Computed values

At the optB88-vdW level, a neutral Zr-on-Ir antisite in ZrNbMoIr (space group F-43m) (32-atom cell, from the pure elements) (remark: doubtful: it includes the strain energy of another functional's geometry) shows a formation energy E_f of 2.3 eV. According to PET-OMat-S (machine-learned potential), CoNi3Cu2 (space group P4mm) has a compression modulus of 180 GPa. According to HSE06+D3(BJ), Cl_S in trigonal In6Se5S (space group P3m1) (1 of 4 replaced) (remark: doubtful: a missing or small moment may come from starting with too little spin, or none) has a total spin magnetic moment of the cell of 0.000 Bohr magnetons and a maximum local spin moment of 0.000 Bohr magnetons. According to PBEsol, chalcopyrite CuBSe2 has a Voigt–Reuss–Hill shear modulus of 52.43 GPa, a Young's modulus (Voigt–Reuss–Hill average) of 134.1 GPa, an elastic stiffness constant C11 of 152.5 GPa, an elastic stiffness constant C12 of 77.38 GPa, an elastic stiffness constant C13 of 78.10 GPa and an elastic stiffness constant C33 of 139.7 GPa. At the rev-vdW-DF2 level, monoclinic Sb5As3Se12 (space group Pm) shows a reciprocal of the direction-averaged inverse hole effective mass of 0.470 m0 and a mixing energy relative to Sb2Se3 and As2Se3 in the Pnma structure of 11.65 meV per atom. According to HSE06, Bi substituting for Hg in HgZnSe2 (space group I-42d) (1 in 10) has a calculated width of the largest electronic gap close to E_F of 1.193 eV and a calculated E_gap (HOMO-LUMO) of 0.000 eV. According to r²SCAN, Pt_Ti in cubic Ba2TiNbO6 (space group Fm-3m) (1 of 4 replaced) (remark: doubtful: a missing or small moment may come from starting with too little spin, or none) has an electronic density of states near the Fermi level (within about 0.4 eV) of 0.209 states/eV per atom. According to HSE06, orthorhombic Sr4Ti4O11 (space group Pmm2) has a total magnetic moment per atom of 0.1 μB per atom. At the r²SCAN level, rhombohedral MgVN2 (space group R-3m) shows a unit-cell parameter a of 2.928 Å, a lattice parameter c of 14.89 Å, a mass density of 4.652 g/cm3, an average nearest-neighbour interatomic distance of 2.069 Å and a smallest interatomic separation of 2.038 Å. According to PBEsol, half-Heusler TiIrAs (remark: doubtful) has a static relative permittivity of 26. At the TM level, orthorhombic NbNiAs (space group Pnma) shows an electronic density of states near the Fermi level (within about 0.4 eV) of 0.408 states/eV per atom. At the r²SCAN level, B_C (6-fold site) in orthorhombic CsC (space group Pnma) (1 of 16 replaced) shows a total spin magnetic moment of the cell of 1 Bohr magnetons and a maximum local spin moment of 0.172 Bohr magnetons. According to r²SCAN, monoclinic Pt5Ni4 (space group C2/m) has a unit-cell parameter a of 8.442 Å, a unit-cell parameter b of 3.758 Å, a lattice parameter c of 8.039 Å, a mass density of 16.61 g/cm3, an average nearest-neighbour interatomic distance of 2.623 Å and a lattice parameter β (conventional cell) of 108.4 degrees. According to r²SCAN, the (110) face of Heusler MnRh2Al (6.3 Å slab) has an electron work function of 4.6 eV. At the HSE06 level, Bi_As (site 2 of 2) in monoclinic CaAs2 (space group P21/m) (1 of 16 replaced) shows a calculated E_gap (HOMO-LUMO) of 0.000 eV. At the PBEsol level, the (001) face of orthorhombic Ca2BN2F (space group Pnma) (5.0 Å slab) shows a surface energy γ of 1.2 J/m2. According to PBEsol, triclinic Rh2CuAgAl8 (space group P-1) (remark: doubtful) has an electronic density of states near the Fermi level (within about 0.4 eV) of 0.267 states/eV per atom. At the LDA level, tetragonal ordered Hg0.5Mg0.25Zn0.25Se (space group I-4) (remark: doubtful: it includes the strain energy of another functional's geometry) shows a mixing energy relative to HgZnSe2 and HgMgSe2 in the I-42d structure of 2.485 meV per atom. According to mTASK, tetragonal WO3 (space group P4/nmm) has a calculated width of the largest electronic gap close to E_F of 1.349 eV and a calculated E_gap (HOMO-LUMO) of 1.349 eV. Experiment gives WO3 (phase not stated) a band gap of 2.8 eV (orthorhombic). At the PBEsol level, monoclinic GaIn4BP6 (space group Cm) shows a mean atomic volume of 22 A^3/atom. According to HSE06, the (11-20) surface of Cd3ZnSTe3 (space group R3m) (11.0 Å film) has an ionization energy of 5.8 eV. According to HISS, the (11-20) face of rhombohedral BaNi3 (space group R-3m) (4.1 Å slab) has an electronic density of states near the Fermi level (within about 0.2 eV) of 0.316 states/eV per atom, a spin polarization near the Fermi level of 1.75 % and a maximum local spin moment of 1.019 Bohr magnetons. At the PBEsol+DMFT level, Sr_Ca in hexagonal CaCo3Ga2 (space group P6/mmm) (1 of 6 replaced) shows a largest persistent d-electron local moment in the paramagnet of 0.571 Bohr magnetons and a largest instantaneous d-electron local moment of 1.461 Bohr magnetons. At the r²SCAN level, tetragonal KNa2AsO4 (space group I-42m) shows a mean atomic volume of 15 A^3/atom. According to optB86b-vdW, triclinic ordered Mg0.125Cd0.75Hg0.125Te (space group P1) has a calculated width of the largest electronic gap close to E_F of 0.504 eV and a calculated E_gap (HOMO-LUMO) of 0.504 eV. At the PBEsol level, Mn_Cu in Heusler HoCu2In (1 of 16 replaced) (remark: doubtful: the cells may be in different spin or electronic states, so their differences needn't come from the stated change) shows a substitution energy of 0.7 eV. According to r²SCAN+D3(BJ), orthorhombic ordered BaPt2As0.75P0.25 (space group C222) has a ΔH_f of -0.9 eV atom⁻¹. At the BLYP level, neutral Y_Au (8-fold site) in tetragonal Y5RhAu4 (space group P4/mmm) (40-atom cell, chemical potentials of the pure elements) (remark: doubtful: it includes the strain energy of another functional's geometry) shows a formation energy E_f of 3.5 eV. At the PBEsol level, TlSeO2F (space group P21/m) shows a calculated E_g of 2.5 eV. According to RS-DDH, orthorhombic CaTiO3 has a calculated width of the largest electronic gap close to E_F of 4.084 eV and a calculated E_gap (HOMO-LUMO) of 4.084 eV. In experiments on it, the band gap is 3.6 eV (approximate). According to PBEsol, trigonal GaAl2N2P (space group P3m1) has a compression modulus of 128 GPa. At the MN12-SX level, S_C (next to 2 Ge and 2 Si) in monoclinic ordered Ge1.5Si3.5C (space group Cm) (1 of 6 replaced) shows an electronic density of states near the Fermi level (within about 0.4 eV) of 0.094 states/eV per atom.